Calculated properties

Crystal & Space group & System & Method & Remark & Mean electron mass [m_e] & expt. \\
\hline
ordered AlP0.5As0.25Sb0.25 & No. 25 & (010)-plane biaxial strain: -1% & r²SCAN & - & 0.27 & - \\
calcium zirconium tin oxide (Ca2ZrSnO6) & No. 160 & - & GGA-PBEsol & - & 0.42 & - \\
LiBr2F & No. 123 & - & revTPSS & - & 0.38 & - \\
2H-SiC & P63mc & -1.5% biaxial strain in the (0001) plane & GGA-PBE & - & 0.36 & unstrained SiC (α, P63mc): electron mass 0.6 m_e (averaged effective mass) \\
ordered Sn0.25Ge0.75Se & - & two-dimensional structure & rSCAN & doubtful: it relaxed to a cell whose proportions differ from the given one's by over 8% & 0.50 & - \\
Na4PbCTe & No. 160 & - & PBEsol+D3(BJ) & - & 0.95 & - \\
LuGa3O6 & Cm & - & GGA-PBE & - & 0.30 & - \\
indium scandium nitride (InSc5N6) & No. 155 & - & GGA-PBE & - & 0.56 & - \\